Simulation summary

dissociation of adsorbed CH₃CH₂OH into adsorbed CH₃CH₂O and H on Ni(111) by harmonic transition-state theory on optB88-vdW//rev-vdW-DF2 (remark: the same calculation in rev-vdW-DF2 missed its lab check on barriers) → log10 of the rate constant of the forward reaction in s⁻¹ at 200 °C 5.4, log10 of the rate constant of the forward reaction in s⁻¹ at 300 °C 6.7, log10 of the rate constant of the forward reaction in s⁻¹ at 400 °C 7.6, common logarithm of the rate constant of the back reaction in s⁻¹ per site, at 300 °C and unit coverages 1.5, log10 γ at 300 °C, γ = reaction probability per gas-surface collision -3.6
initially bare MgO(100), after replacing 5.7 O per nm² by 2 F each, removal of one surface atom as MgF2(g), 1.41 nm² cell by rev-vdW-DF2//r2SCAN+rVV10 (remark: not checked against measurements; a rebuilt layer, which a real surface needn't reach; an upper bound) → removal energy of the most easily removed site found, with surface species providing any ligands 5.25 eV
the aqueous equilibrium [Cu(NH3)2(H2O)4]²⁺ + NH3 ⇌ [Cu(NH3)3(H2O)2]²⁺ + 2 H2O by r2SCAN-D4/SMD//B3LYP-D4 with no outer waters (remark: the same calculation in ωB97M-V/SMD missed its lab check; the method's mean absolute error on like measurements is 8.8 log units) → binding constant expressed as log10 K at 25 °C 6.2
GaN(0001) surface with spectator H adatoms away from the reaction site, reaction GaCl(g) + NH2* → NH(GaHCl)* (insertion in a surface bond) at a surface Ga atom, H coverage of 3/4 monolayer, adjacent Ga-H group, surface supercell of 1.05 nm² by ωB97M-V//r2SCAN+rVV10 (remark: not checked against measurements; the surface rearranged as it relaxed) → barrier height referenced to the adsorbed state 3.27 eV, energy of the transition state above the separated reactants 1.33 eV, reverse activation energy 2.00 eV
gaseous SiCl4(PMe3), name: tetrachloro(trimethylphosphine)silicon by binary-encounter-Bethe (BEB) theory on Hartree-Fock orbitals with an ωB97M-V threshold (remark: not checked against measurements) → k_ion (Maxwellian electrons, kBT = 2 eV) 4.9e-16 m³/s, k_ion (Maxwellian electrons, kBT = 3 eV) 4.5e-15 m³/s, k_ion (Maxwellian electrons, kBT = 5 eV) 3.2e-14 m³/s, k_ion (Maxwellian electrons, kBT = 10 eV) 1.8e-13 m³/s
Si–F cleavage through NH₃-assisted water attack on Si(OH)₃-F in aqueous solution, associative pathway, 3 additional explicit waters, etchant concentration 1 mol/L by LC-ωPBE-D3(BJ)/SMD//B3LYP-D4 (remark: this method missed its lab check) → effective activation Gibbs energy at 25 °C (maximum rise above the lowest preceding minimum, reactants included) 39.7 kJ mol⁻¹, base-10 logarithm of the per-bond Eyring rate in s⁻¹ at 25 °C and an etchant concentration of 1 mol L⁻¹ 5.8
OH-terminated amorphous Ta₂O₅ (4.7 OH nm⁻²), tetrakis(dimethylamido)hafnium adsorbed on a full inhibitor layer of (dimethylamino)trimethylsilane (bound by SiMe3(NMe2) + H* → SiC3H9* + C2H7N; 3.9 per nm²), 1.27 nm² surface unit cell by HSE06-D3(BJ)//r2SCAN+rVV10 (remark: not checked against measurements; one patch of a glass that a learned potential made; the slab has a lower form) → ΔE_ads for the molecularly adsorbed state (negative = stable) -0.77 eV
bilayer of α-In2Se3-type Ga2Se3 (fourfold side down) on α-In2Se3-type Ga2Se3 (fourfold side up) in AcBbA AbBcA stacking, anion positions in capital letters, lowest atomic plane first by optB86b-vdW (remark: not checked against measurements; sensitive to the choice of valence shells) → E_rel w.r.t. AcBbA BcCaB stacking 76.10 meV per unit cell, van der Waals gap (distance between facing atomic planes) 3.880 Å
gaseous SiF2(NiPr2), name: (diisopropylamido)difluorosilicon by binary-encounter-Bethe (BEB) theory on Hartree-Fock orbitals with an ωB97M-V threshold (remark: not checked against measurements) → total electron ionization (EI) cross-section maximum 21.2 Å², incident electron energy at maximum ionization cross section 83 eV
oxidation of the Ge–H bond in the Ge cluster model GeH(GeH₃)₂-H by H₂O₂ in aqueous solution, oxidation by a one-step mechanism, 1 mol dm⁻³ etchant, 6 explicit water molecules added by ωB97M-V/SMD//B3LYP-D4 (remark: this method missed its lab check; probably too high, as this functional overestimates saddles with a long O-O bond) → Gibbs energy of the transition state relative to the separated reactants (Ge-O forms, H-O forms, Ge-H breaks, O-O breaks and H transfer, 25 °C) 159.7 kJ/mol
fcc Rh(100) with one adsorbed Rh atom per cell, slab supercell with a 116 Å² surface area per side by DFT-r2SCAN → average adsorbate–substrate Rh–Rh bond length 2.52 Å
As + Hg system (two neutral atoms in free space), lowest state identified, atoms colliding head-on, vs. initial relative kinetic energy by scalar-relativistic LDA (remark: not checked against measurements) → minimum interatomic separation R_min in a collision at 1000 eV 0.689 Å, minimum interatomic separation R_min in a collision at 3000 eV 0.507 Å
amorphous indium gallium zinc oxide with an atomic ratio of In:Ga:Zn = 3:1:2, In atom (bonded to 5 O at 2.01 to 2.22 Å), quenched sample no. 2, free of defects by r2SCAN with semicore states (remark: such values missed their lab check, which had only other elements; a learned potential made the glass) → ¹¹⁵In quadrupole coupling C_Q (eQV_zz/h) -276 MHz
chd adsorbed on Ru(0001) precovered with 2.9 tmm per nm², 1.02 nm² cell, chd: 1,3-cyclohexadiene, tmm: trimethylenemethane by rev-vdW-DF2 → q_ads (Bader) 0.01 e, ΔWF on adsorption -0.04 eV, wavenumber of the stiffest harmonic adsorbate mode 3085 cm-1
monoclinic P21/c ZrO₂ with 12.5% cation-site Nd doping and 3.12% of O sites vacant for charge compensation, fully relaxed Zr₂₈Nd₄O₆₂ supercell, one special quasi-random structure by r2SCAN+rVV10 → mean net Bader charge of Nd 2.20 e, mean net Bader charge of Zr 2.67 e, mean net Bader charge of O -1.35 e
hafnium silicate (HfSiO₄) (I4₁/amd), Mg replacing Hf by r2SCAN with HSE06 band edges (remark: a further charge may be stable) → highest stable charge q 0.00 e, minimum stable charge q_min -2 e
gas-phase reaction Ru(tBu-amd)2(CO)2 → Ru(tBu-amd)(CO)2 + tBu-amd, tBu-amd: N,N'-di-tert-butylacetamidinato by a collision-limit estimate on PBE0-D3(BJ) (remark: not checked against measurements) → maximum possible log10 k∞ at 200 °C, k∞ in s⁻¹ -9.3, maximum possible log10 k∞ at 300 °C, k∞ in s⁻¹ -3.5, maximum possible log10 k∞ at 400 °C, k∞ in s⁻¹ 0.5
a-InGaZnO₄ obtained at a quenching rate of 270 K ps⁻¹, Ga atom (bonded to 4 O; 3.51 Å from the defect) at interstitial H (charge -1; as a hydroxyl; nearest metals Ga at 2.5 Å, Ga at 2.6 Å, Zn at 2.6 Å, In at 2.7 Å and Ga at 2.8 Å) by HSE06 on r2SCAN geometries (remark: such values missed their lab check; a learned potential made the glass; it may ionize in a larger cell; metals trap two of the electrons, and in HSE06 such forms are almost never as stable as charge +1; includes a lasting rearrangement of the glass; the sign means little, as η is near 1) → ⁷¹Ga quadrupolar coupling constant C_Q -18.6 MHz
4H-silicon carbide, interstitial Ir atom, total magnetic moment 1 μB for q = 0 and 0 μB for q = -1 by HISS (remark: such values missed their lab check) → Franck–Condon relaxation energy in charge state 0 after a vertical transition from charge state -1 0.66 eV, mean number of phonons emitted (Huang–Rhys factor) on relaxing in charge state 0 from the charge -1 geometry 22, 1D effective phonon energy ħΩ, charge 0, 0/-1 CCD 28 meV, Franck–Condon relaxation energy in charge state -1 after a vertical transition from charge state 0 0.67 eV, mean number of phonons emitted (Huang–Rhys factor) on relaxing in charge state -1 from the charge 0 geometry 24, 1D effective phonon energy ħΩ, charge -1, 0/-1 CCD 25 meV
dissociation of adsorbed CH₃CH₂OH into adsorbed CH₃CHOH and H on Co(0001) by optB88-vdW//rev-vdW-DF2 (remark: not checked against measurements) → reaction energy for separately adsorbed reactants and products 0.23 eV
CNH* dissociation into NH* and C* on Cu(111) by r2SCAN+rVV10//rev-vdW-DF2 (remark: not checked against measurements) → reaction energy for separately adsorbed reactants and products 1.65 eV
La3AlC (Pm-3m), r2SCAN structure by r2SCAN + Boltzmann transport with a constant mean free path (remark: this method missed its lab check; the bands' parts of the mean Hall coefficient nearly cancel, so unequal scattering could change even its sign) → ordinary low-field Hall coefficient RH at 295 K (negative for electrons) 1.17 ×10⁻¹⁰ m³/C
TiN(111), with a full layer of O in the places of the next N, and H on one O in three, C atom (in C4HF5, which has no bond to the surface; bonded to 2 F and C; one of 2 alike) of reacted hexafluorobutadiene (split into C4HF5 (with H from the slab, with no bond to the surface) and HF (with H from the slab, with no bond to the surface)), coverage 1.08 per nm² by r2SCAN ΔSCF on r2SCAN+rVV10 geometries (remark: not checked against measurements; an idealized termination; other products may be lower; a charge-transfer final state, so the main line may lie higher) → C 1s binding energy shift with respect to C bound to 2 F and another C in gaseous C₄F₆ (adsorbate-free surface's work function added) -3.99 eV, C 1s final-state shift vs. C bonded to 2 F and one C in gas-phase C₄F₆ after addition of the adsorbate-free substrate's work function -1.65 eV
the gas-phase reaction BiPh3 + H2O → BiPh2(OH) + C6H6 by PBE0-D3(BJ) → size of the imaginary frequency along the reaction coordinate at the transition state 1059 cm-1, O-H distance of the breaking bond at the TS 1.344 Å, Bi-C distance of the breaking bond at the TS 2.543 Å, transition-state C-H bond length (bond being formed) 1.269 Å, transition-state Bi-O bond length (bond being formed) 2.485 Å